Relaxed structures from a DFT study of Mg substituting for Ni at the (011) twin boundary in MnP-type NiSi

They can include metastable forms and reference structures, such as a clean host or a free molecule. Learned potentials proposed many of the starting structures, and made any amorphous part.

A slab (MgNi79Si80), relaxed in r2SCAN with the first 24 atoms held:
160
Lattice="5.111 6.4961 0 -5.111 6.4961 0 0 0 40.47" pbc="T T F"
Si -0.293 2.347 19.711
Si 0.298 5.595 19.711
Si -0.293 8.843 19.711
Si 0.298 12.091 19.711
Si -2.95 4.055 20.719
Si 2.161 4.055 20.719
Si -2.156 7.303 20.719
Si 2.955 7.303 20.719
Ni 1.278 2.13 21.662
Ni -1.276 2.772 21.68
Ni -1.273 5.379 21.662
Ni 3.838 5.378 21.662
Ni -3.829 6.02 21.68
Ni 1.282 6.02 21.68
Ni 1.278 8.627 21.662
Ni -1.276 9.268 21.68
Si -0.399 0.802 22.62
Si 0.404 4.05 22.62
Si -0.399 7.298 22.62
Si 0.404 10.546 22.62
Si -2.842 5.568 23.636
Si 2.269 5.568 23.636
Si -2.263 8.816 23.636
Si 2.848 8.816 23.636
Mg 0.493 1.29 5.885
Si -2.867 5.753 6.438
Si 2.132 5.648 6.541
Si 3.027 8.838 6.48
Si -2.201 8.825 6.612
Ni 1.351 10.21 7.245
Ni 1.259 3.664 7.3
Ni -1.196 6.96 7.322
Ni 3.777 6.912 7.433
Ni -1.311 4.335 7.474
Ni -1.35 10.83 7.533
Ni 1.365 7.579 7.573
Si 0.426 12.217 8.078
Si -0.298 8.932 8.179
Si -0.338 2.401 8.311
Si 0.362 5.636 8.256
Si -2.861 4.169 9.229
Si -2.248 7.427 9.205
Si 2.225 4.191 9.264
Si 2.859 7.469 9.346
Ni 1.249 2.266 10.044
Ni -1.231 5.496 10.042
Ni 3.897 5.527 9.983
Ni 1.209 8.773 10.066
Ni -3.791 6.087 10.275
Ni -1.297 9.344 10.309
Ni -1.318 2.838 10.421
Ni 1.297 6.076 10.383
Si -0.325 0.889 11.116
Si -0.387 7.402 11.124
Si 0.354 10.677 11.119
Si 0.362 4.143 11.152
Si -2.21 5.799 12.087
Si 2.924 5.8 12.071
Si -2.888 9.06 12.095
Si 2.174 9.067 12.124
Ni -1.242 3.861 12.892
Ni -3.864 7.112 12.875
Ni 1.24 7.108 12.88
Ni -1.229 10.364 12.888
Ni 1.326 4.457 13.214
Ni -1.317 7.69 13.219
Ni 3.804 7.698 13.19
Ni 1.311 10.949 13.224
Si 0.37 2.509 13.995
Si -0.364 5.748 13.998
Si 0.359 8.995 14.004
Si -0.362 12.258 13.996
Si -2.197 4.118 14.969
Si 2.92 4.117 14.965
Si -2.913 7.361 14.962
Si 2.202 7.366 14.955
Ni -1.235 2.171 15.734
Ni -3.874 5.421 15.743
Ni 1.243 5.421 15.734
Ni -1.238 8.665 15.744
Ni 1.317 2.751 16.085
Ni -1.312 6 16.087
Ni 3.798 6.003 16.082
Ni 1.317 9.247 16.086
Si 0.369 0.805 16.877
Si -0.362 4.054 16.875
Si 0.37 7.3 16.877
Si -0.365 10.549 16.878
Si -2.904 5.649 17.828
Si 2.209 5.647 17.823
Si -2.203 8.897 17.828
Si 2.908 8.896 17.823
Ni 1.242 3.717 18.601
Ni -1.237 6.965 18.6
Ni 3.873 6.966 18.6
Ni 1.243 10.213 18.601
Ni -1.333 4.27 18.977
Ni -3.772 7.519 18.98
Ni 1.339 7.517 18.98
Ni -1.334 10.767 18.981
Ni -1.215 4.238 24.355
Ni -3.89 7.486 24.354
Ni 1.221 7.486 24.355
Ni -1.215 10.735 24.355
Ni 1.318 3.692 24.743
Ni -1.312 6.94 24.743
Ni 3.799 6.94 24.744
Ni 1.318 10.188 24.743
Si -0.34 2.37 25.515
Si 0.346 5.619 25.515
Si -0.34 8.867 25.515
Si 0.346 12.115 25.515
Si -2.186 4.018 26.464
Si 2.925 4.018 26.464
Si -2.919 7.266 26.464
Si 2.192 7.266 26.464
Ni 1.244 2.715 27.267
Ni -1.238 5.963 27.267
Ni 3.873 5.963 27.267
Ni 1.244 9.211 27.267
Ni -1.315 2.132 27.596
Ni -3.79 5.38 27.596
Ni 1.321 5.38 27.596
Ni -1.315 8.628 27.596
Si 0.357 0.827 28.376
Si -0.351 4.075 28.376
Si 0.357 7.323 28.376
Si -0.351 10.571 28.376
Si -2.192 5.675 29.345
Si 2.919 5.676 29.345
Si -2.913 8.924 29.345
Si 2.198 8.923 29.345
Ni 1.252 4.366 30.131
Ni -1.246 7.614 30.131
Ni 3.865 7.614 30.131
Ni 1.252 10.862 30.13
Ni -1.32 3.785 30.438
Ni -3.785 7.033 30.438
Ni 1.326 7.033 30.439
Ni -1.32 10.281 30.439
Si 0.34 2.473 31.21
Si -0.334 5.721 31.209
Si 0.34 8.97 31.209
Si -0.333 12.217 31.209
Si -2.898 3.955 32.261
Si 2.213 3.955 32.261
Si -2.207 7.203 32.261
Si 2.904 7.203 32.261
Ni -1.206 2.643 32.952
Ni -3.899 5.891 32.952
Ni 1.212 5.891 32.952
Ni -1.206 9.139 32.952
Ni 1.279 2.009 33.189
Ni -1.272 5.256 33.188
Ni 3.839 5.256 33.188
Ni 1.279 8.505 33.188
Si -0.4 0.706 33.964
Si 0.406 3.954 33.965
Si -0.4 7.203 33.964
Si 0.406 10.451 33.965

A slab (MgNi79Si80), relaxed in r2SCAN with the first 24 atoms held:
160
Lattice="5.111 6.4961 0 -5.111 6.4961 0 0 0 40.47" pbc="T T F"
Si -0.293 2.347 19.711
Si 0.298 5.595 19.711
Si -0.293 8.843 19.711
Si 0.298 12.091 19.711
Si -2.95 4.055 20.719
Si 2.161 4.055 20.719
Si -2.156 7.303 20.719
Si 2.955 7.303 20.719
Ni 1.278 2.13 21.662
Ni -1.276 2.772 21.68
Ni -1.273 5.379 21.662
Ni 3.838 5.378 21.662
Ni -3.829 6.02 21.68
Ni 1.282 6.02 21.68
Ni 1.278 8.627 21.662
Ni -1.276 9.268 21.68
Si -0.399 0.802 22.62
Si 0.404 4.05 22.62
Si -0.399 7.298 22.62
Si 0.404 10.546 22.62
Si -2.842 5.568 23.636
Si 2.269 5.568 23.636
Si -2.263 8.816 23.636
Si 2.848 8.816 23.636
Si 2.103 5.677 6.493
Si -2.865 5.658 6.612
Si 2.991 8.914 6.593
Si -2.339 8.772 6.72
Ni 1.264 3.744 7.314
Ni 3.779 6.932 7.319
Ni -1.249 6.951 7.34
Ni 1.304 10.213 7.288
Ni 1.331 7.611 7.529
Ni -1.368 10.856 7.516
Ni -1.291 4.294 7.663
Si -0.181 2.251 8.137
Si 0.365 12.25 8.129
Si -0.349 8.947 8.187
Si 0.386 5.679 8.277
Si -2.93 4.225 9.278
Si 2.235 4.207 9.278
Si -2.241 7.436 9.268
Si 2.871 7.448 9.272
Ni 1.243 2.271 10.039
Ni -1.231 5.511 10.043
Ni 3.886 5.524 10.035
Ni 1.219 8.767 10.034
Ni -1.298 2.863 10.25
Ni -3.82 6.111 10.311
Ni -1.306 9.342 10.34
Ni 1.317 6.088 10.393
Si -0.365 0.941 11.112
Si 0.354 4.145 11.135
Si -0.37 7.404 11.13
Si 0.358 10.665 11.133
Si -2.216 5.81 12.092
Si 2.929 5.81 12.104
Si -2.901 9.061 12.103
Si 2.223 9.056 12.071
Ni -1.241 3.871 12.879
Ni -3.878 7.122 12.874
Ni 1.245 7.119 12.876
Ni -1.229 10.363 12.888
Ni 1.317 4.457 13.211
Ni -1.316 7.698 13.215
Ni 3.797 7.697 13.212
Ni 1.321 10.94 13.217
Si 0.358 2.513 13.996
Si -0.361 5.759 13.997
Si 0.368 8.996 13.997
Si -0.354 12.251 14
Si -2.192 4.115 14.964
Si 2.918 4.116 14.965
Si -2.918 7.364 14.958
Si 2.198 7.363 14.962
Ni -1.236 2.168 15.743
Ni -3.87 5.418 15.742
Ni 1.241 5.418 15.738
Ni -1.238 8.663 15.74
Ni 1.315 2.752 16.083
Ni -1.313 6 16.084
Ni 3.8 5.999 16.086
Ni 1.317 9.247 16.084
Si 0.371 0.803 16.877
Si -0.365 4.052 16.876
Si 0.37 7.299 16.875
Si -0.364 10.546 16.877
Si -2.903 5.649 17.827
Si 2.208 5.649 17.824
Si -2.205 8.897 17.825
Si 2.907 8.897 17.826
Ni 1.242 3.717 18.6
Ni -1.237 6.966 18.6
Ni 3.874 6.966 18.6
Ni 1.242 10.213 18.601
Ni -1.334 4.271 18.978
Ni -3.772 7.519 18.978
Ni 1.338 7.518 18.977
Ni -1.334 10.767 18.977
Ni -1.215 4.239 24.358
Ni -3.89 7.486 24.356
Ni 1.221 7.487 24.355
Ni -1.214 10.733 24.354
Ni 1.318 3.692 24.744
Ni -1.313 6.94 24.742
Ni 3.798 6.94 24.743
Ni 1.319 10.189 24.744
Si -0.341 2.37 25.517
Si 0.347 5.621 25.511
Si -0.337 8.865 25.515
Si 0.344 12.114 25.517
Si -2.186 4.015 26.465
Si 2.932 4.009 26.461
Si -2.921 7.262 26.463
Si 2.193 7.263 26.463
Ni 1.245 2.714 27.263
Ni -1.238 5.959 27.264
Ni 3.872 5.958 27.267
Ni 1.245 9.21 27.267
Ni -1.319 2.132 27.601
Ni -3.794 5.374 27.599
Ni 1.325 5.371 27.584
Ni -1.309 8.619 27.595
Si 0.354 0.826 28.37
Si -0.35 4.072 28.373
Si 0.375 7.317 28.365
Si -0.352 10.565 28.385
Si -2.194 5.656 29.34
Si 2.912 5.676 29.343
Si -2.908 8.908 29.336
Si 2.19 8.927 29.356
Ni 1.257 4.35 30.114
Ni -1.233 7.599 30.09
Ni 3.859 7.616 30.136
Ni 1.246 10.859 30.154
Ni -1.314 3.781 30.441
Ni -3.781 7.022 30.421
Ni 1.329 7.036 30.441
Ni -1.328 10.274 30.443
Si 0.348 2.457 31.206
Si -0.312 5.713 31.206
Si 0.305 8.947 31.244
Si -0.36 12.224 31.196
Si -2.168 7.241 32.202
Si -2.896 3.924 32.259
Si 2.214 3.976 32.268
Si 2.905 7.206 32.29
Ni -1.192 2.638 32.931
Ni -3.874 5.887 32.871
Ni 1.202 5.903 32.978
Ni -1.223 9.155 33.019
Ni 1.284 2.019 33.208
Ni -1.287 5.27 33.173
Ni 3.848 5.273 33.186
Ni 1.272 8.515 33.215
Si 0.391 3.959 33.955
Si 0.416 10.489 33.986
Si -0.392 0.711 34.05
Si -0.352 7.206 34.094
Mg -2.78 6.917 34.95
